Computed values

When Sr$_3$AsN(121) (space group Pnma) (top layer 4 Sr, then Sr) is calculated with r2SCAN+rVV10 (remark: The ionisation energy lies outside the usual range, so it may be wrong), the surface energy is 0.82 J/m2. We ran DFT-r2SCAN on ErIrSi(100) (space group Pnma) (top layer a half-occupied layer of Er, then Ir) and found that its surface energy is 1.83 J/m2. We ran DFT-r2SCAN on Ni$_2$Si$_3$(0001) (space group P6$_3$/mmc) (top layer Si, then Ni) and found that its surface energy is 1.81 J/m2. We ran DFT-r2SCAN on Cu$_2$GeS$_3$(010) (space group Imm2) (top layer CuS, then GeS) and found that its surface energy is 0.38 J/m2.